Calculated properties

1. Cu2FeAlO4 (P312, #149): rigid-ion Morse (force field) highest zone-centre vibration of the computed cell 954.7 cm⁻¹, energy relative to the P-3m1 order -13.59 meV/atom
2. Ca2Cu2ZnO2S2 (I4/mmm, #139), -3% (100) biaxial strain: hybrid DFT (HSE06) calculated band gap 2.3 eV